DD-PBE0 on HSE06 geometries run on gallium mononitride (GaN), magnesium–lithium defect pair (MgGa–LiGa), charge -1, spin 1, about Cs symmetry, nucleus: Ga with 4 N at 1.95 Å, 5.99 Å from the atom with the most spin finished: quadrupole coupling eQVzz/h of ⁶⁹Ga = 0.37 MHz, net spin on the atom (in its Voronoi cell) = -0.002 electrons
r2SCAN on HSE06 geometries run on β-gallium sesquioxide, molybdenum replacing gallium (MoGa), charge +1, spin 1, on the Ga site with 6 O at a mean 2.00 Å, about C1 symmetry, nucleus: Ga with 6 O at 1.92 to 2.08 Å, 3.09 Å from the atom with the most spin finished: quadrupole coupling eQVzz/h of ⁶⁹Ga = 12.2 MHz, net spin on the atom (in its Voronoi cell) = 0.012 electrons